DFT results

gaseous AsH2(iPr) (name: isopropylarsine) was studied in B2GP-PLYP-D3(BJ)//ωB97X-D3(BJ), where its vertical ionization energy equals 9.19 eV and its adiabatic ionization energy equals 8.59 eV. RuO₄ on a suspended single layer of MoS₂ (molecular adsorption, coverage 0.72 nm⁻²) was studied in r2SCAN+rVV10, where its net Bader charge on the adsorbate equals -0.08 e and its vacuum level shift on adsorption equals 0.08 eV. Within LAK with a full core hole on r2SCAN geometries, an O atom (neighbours Zn at 1.92 Å (which has 4 O), Zn at 2.02 Å (4 O), Zn at 2.07 Å (4 O), In at 2.16 Å (5 O)) in amorphous In-Zn mixed oxide with a molar In-to-Zn ratio of 1:1 (quenched, defect-free, sample ID 1, 1 eV broadening applied, energy calibrant: measured ZnO peak) (remark: not checked against measurements; a learned potential made the glass) is found to have a peak cross-section of the O K-edge absorption (1st of 2 peaks) of 1.11 Mb and a peak cross-section of the O K-edge absorption (2nd of 2 peaks) of 0.66 Mb. Within LAK + Landauer transport, Si substituting for Ti at the asymmetric 82° grain boundary (-1 3 -2)/(-1 0 1) in C54 TiSi2 (lowest arrangement found, 2.48 antisite atoms per nm², with a the shortest axis and c the longest) (remark: the same calculation in r2SCAN missed its lab check on pure metals' clean boundaries; includes any change in the boundary's own structure) is found to have a specific resistance added to the clean boundary's of 0.22 fΩ m². Within r2SCAN+rVV10, a surface O atom (bonded to 2 Al, and to Si of the adsorbate; 0.3 Å above the adsorbate-free surface's top heavy atom) beside reacted SiH3(NEt2) (split into C4H12NSi (on Al and O) and H (on Al)) on clean α-Al₂O₃(0001) surface (0.73 nm⁻² coverage) (remark: other products may be lower) is found to have a shortest bond length O-Al of 1.92 Å, a longest bond length O-Al of 1.96 Å and a bond length O-Si (to the adsorbate) of 1.69 Å. Within ωB97M(2)//PBE0-D3(BJ), the gas-phase reaction [Sb(OiPr)3]2 → 2 Sb(OiPr)3 (remark: not checked against measurements) is found to have a dissociation enthalpy at 298 K of 59.8 kJ/mol. A Ga atom (bonded to 5 O; 3.18 Å from the defect) at an O vacancy (charge 0; the missing O was bonded to 1 In and 2 Ga; nearest metals Ga at 1.7 Å, Ga at 1.7 Å, In at 2.5 Å, In at 2.9 Å and Ga at 3.2 Å) in amorphous In-Ga mixed oxide with a molar In-to-Ga ratio of 1:1 was studied in LAK on r2SCAN geometries (remark: such values missed their lab check; a learned potential made the glass), where its quadrupole coupling C_Q of ⁷¹Ga equals 22.9 MHz. Within HISS, interstitial O near the interface of amorphous Al2O3 on bixbyite In2O3(001) (1.9 Å into the amorphous Al2O3 from interface 2, bonded to 2 Al + 1 In at charge +2, bonded to 4 Al at charge -2, Fermi level at the VBM of bixbyite In2O3, against O2 molecules) (remark: one site in one model; the defect moves or rebonds away from this site; not checked against measurements) is found to have a formation energy (charge 0) of 1.25 eV. a rutile cell of 8 TiO₂ formula units with 1 Ti replaced with Mg and 1 O atom removed (most stable configuration found, (110)-oriented film pseudomorphic on SnO₂, P1 symmetry) was studied in DFT (PBEsol) (remark: not checked against measurements; for one orientation of the dopants), where its strain energy relative to the stress-free cell equals 182.4 meV per formula unit, its mean in-plane stress (positive if tensile) equals 11.1 GPa, its strain imposed on the film's plane through the basal lattice constant (positive if tensile) equals 3.46 % and its strain imposed on the film's plane through lattice constant c (positive if tensile) equals 8.01 %. Within r2SCAN+rVV10, N-substituted anatase TiO₂ with 2 of the O atoms replaced and 1 removed in every 16 formula units (most stable configuration found, fully relaxed, Pm symmetry, ideal anatase axes, a ≤ b) (remark: this method missed its lab check) is found to have a soft-mode frequency along a of 258 cm-1, a soft-mode frequency along b of 251 cm-1, a soft-mode frequency along c of 330 cm-1, a soft-mode share of the ionic permittivity along a of 0.17, a soft-mode share of the ionic permittivity along b of 0.50 and a soft-mode share of the ionic permittivity along c of 0.43. Within r2SCAN+rVV10, the reaction SiH3* → SiH2* + H* (decomposition of an adsorbed fragment; the group's H moves to a surface C atom that is two bonds from its site) at two neighbouring top atoms (C-SiH3 and bare C) on 4H-SiC(0001̄) with all other sites capped by H (0.98 nm² supercell) is found to have a length of the new H-C bond in the product of 1.10 Å. Within r2SCAN+rVV10, Ru(EtCp)2 adsorbed on bare Cu(111) (molecular adsorption, coverage 0.67 nm⁻²) is found to have a deformation energy of the surface of 0.01 eV, a deformation energy of the adsorbate of 0.03 eV, an interaction energy of the deformed adsorbate and surface of -1.11 eV and a nonlocal dispersion term of the adsorption energy of -0.71 eV. a free pair of neutral silver and cadmium atoms (lowest potential curve found, separated-atom asymptote set to zero) was studied in scalar-relativistic ωB97M-V (remark: not checked against measurements), where its interaction energy (0.35 Å apart) equals 8727.3 eV, its interaction energy (0.4 Å apart) equals 6008.7 eV, its interaction energy (0.45 Å apart) equals 4332.4 eV, its interaction energy (0.5 Å apart) equals 3221.2 eV, its interaction energy (0.6 Å apart) equals 1839.2 eV and its interaction energy (0.7 Å apart) equals 1051.2 eV. polar orthorhombic Hf₀.₅Zr₀.₅O₂ (space group 29) with cation-site Sb at 18.8% and compensating O vacancies on 4.69% of the O sublattice (zero stress, single Hf₁₃Zr₁₃Sb₆O₆₁ SQS, single domain, axis 1 ∥ long axis, axis 3 ∥ P (fluorite reference)) was studied in r2SCAN+rVV10 (remark: not checked against measurements), where its piezoelectric constant d33,f of a clamped film (along c) equals -3.46 pm/V. An F atom (bonded to C, and to Zr of the surface) of intact adsorbed hexafluoroacetylacetone (enol) on bare (1̄11) surface of monoclinic ZrO₂ (0.75 nm⁻² coverage) was studied in PBEsol ΔSCF on r2SCAN+rVV10 geometries (remark: its lab check passed, but had no case like this; at best metastable, as a reacted form is lower), where its core-level F 1s binding energy (from the vacuum level of the adsorbate-free surface, calibrated to one measured line) equals 692.67 eV. MoCl5 adsorbed on a full inhibitor layer of CF3C2H4SH (bound by CF3C2H4SH + NH2* → C3H4SF3* + NH3; 3.4 per nm²), less one molecule per cell, on amorphous Si3N4 with 4.3 NH2 and 4.3 NH per nm² (1.16 nm² cell) was studied in transition-state theory on HSE06-D3(BJ)//r2SCAN+rVV10 (remark: not checked against measurements; one patch of a glass that a learned potential made; the reference layer relaxed to a lower form; the slab has a lower form; with estimated vibrations), where its Arrhenius activation energy of molecular desorption (400 °C) equals 1.08 eV, its log10 of the rate constant of molecular desorption in s⁻¹ (250 °C) equals 7.9, its log10 of the rate constant of molecular desorption in s⁻¹ (400 °C) equals 10.2 and its log10 of the rate constant of molecular desorption in s⁻¹ (550 °C) equals 11.7. gaseous SiH(NSi2H6) (name: (disilylamido)hydridosilicon) was studied in CCSD(T)//ωB97X-D3(BJ) (remark: not checked against measurements), where its vertical ionization energy equals 8.79 eV, its adiabatic ionization energy equals 8.17 eV, its vertical electron affinity equals 0.48 eV, its adiabatic electron affinity equals 0.80 eV and its anion vertical detachment energy equals 1.06 eV. Within DD-PBE0 + transition-state theory with r2SCAN prefactors, oxygen vacancy (V_O) in amorphous InGaZnO₄ quenched at 3 K/ps (number of atoms: 168, sample index: 3) (remark: a learned potential made the glass; not checked against measurements) is found to have a log10 of the defect's diffusivity in cm²/s (at 100 °C, Fermi level at the conduction band minimum, with trapping at charge 0) of -25.6, a log10 of the defect's diffusivity in cm²/s (at 200 °C, Fermi level at the conduction band minimum, with trapping at charge 0) of -20.3, a log10 of the defect's diffusivity in cm²/s (at 300 °C, Fermi level at the conduction band minimum, with trapping at charge 0) of -16.9 and a log10 of the defect's diffusivity in cm²/s (at 400 °C, Fermi level at the conduction band minimum, with trapping at charge 0) of -14.5. The reaction O-[C4H12NSi]* + HfI4 → O-HfI3* + [C4H12NSi]I at a full inhibitor layer of bis(dimethylamino)dimethylsilane (bound by SiMe2(NMe2)2 + H* → SiC4H12N* + C2H7N; 2.1 per nm²), less one molecule per cell, on amorphous SiO₂ surface bearing 4.1 OH groups per nm² (surface cell area 1.45 nm²) was studied in optB88-vdW//r2SCAN+rVV10 (remark: not checked against measurements; one patch of a glass that a learned potential made; the reference layer relaxed to a lower form; the slab has a lower form), where its transition-state energy (relative to the separated reactants) equals 0.73 eV, its activation barrier (from the adsorbed state) equals 1.53 eV, its reaction energy (from the separated reactants to the adsorbed products) equals -0.45 eV and its reaction energy (from the separated reactants to the separated products) equals 0.40 eV. A Nᵢ center in orthorhombic Al₂Ti (Cmmm) (a < b setting) was studied in r2SCAN meta-GGA, where its relaxation volume (216-site supercell) equals 3.4 Å³, its distance from the defect atom to the nearest Al atom equals 1.99 Å and its Bader charge of the N defect atom equals -2.47 e. Within r2SCAN+rVV10, one Hf atom on free-standing graphene with a divacancy whose 4 rim atoms are replaced by O (where it lands, in a periodic sheet of 70 atoms) is found to have a work function (on the atom's side) of 4.06 eV. Within transition-state theory on r2SCAN+rVV10, the reaction Si(nPr)(OMe)3 → Si(nPr)(OMe)2* + OMe* (Si(nPr)(OMe)3 = trimethoxy(propyl)silane) on amorphous Ta₂O₅ surface bearing 4.7 OH groups per nm² (A = 1.27 nm², P = 10 Pa) (remark: this method missed its lab check on sticking probabilities; one patch of a glass that a learned potential made; the product can fall back, so it assumes a further step that takes 1 s; the slab has a lower form) is found to have a log10 of the net rate per site in s⁻¹, ignoring competing reactions (150 °C) of -0.3, a log10 of the net rate per site in s⁻¹, ignoring competing reactions (250 °C) of -2.9, a log10 of the net rate per site in s⁻¹, ignoring competing reactions (350 °C) of -5.1 and a log10 of the net rate per site in s⁻¹, ignoring competing reactions (450 °C) of -6.7. single-layer GeS with the SnS-type structure (biaxial strain ε = +2%, relaxation started from a polar configuration) was studied in HSE06 on r2SCAN+rVV10 geometries (remark: not checked against measurements), where its valence band maximum relative to the vacuum above (at Γ) equals -5.603 eV and its conduction band minimum relative to the vacuum above (at 0.77 of the way from Γ to Y) equals -3.076 eV. Within rev-vdW-DF2, the elementary step COH* → OH* + C* on RuAl(100) with Al termination is found to have a C-O distance in the transition state (breaking bond) of 1.83 Å, a magnitude of the transition state's imaginary frequency (rigid slab) of 184 cm-1, a net Bader charge on the adsorbate in the transition state of -2.09 e and a zero-point correction to the forward barrier of -0.03 eV.